Simulation summary

r2SCAN with HSE06 band edges gives Tb in contact with AlAs(001) (remark: this method failed a lab check: a barrier's change between two contacts on one III–V crystal; this method failed a lab check: a barrier's change between two nitrides or other such compounds on Si or Ge; 4f levels left out) an electron injection barrier of 0.516 eV and a hole injection barrier of 1.48 eV.
r2SCAN+rVV10 with HSE06 band edges gives Cmcm NiB(010) on I-42d ZnGeAs2(100) (remark: this method failed a lab check: a barrier's change between two metals on one substrate) an electron injection barrier of 0.686 eV and a hole injection barrier of 0.335 eV.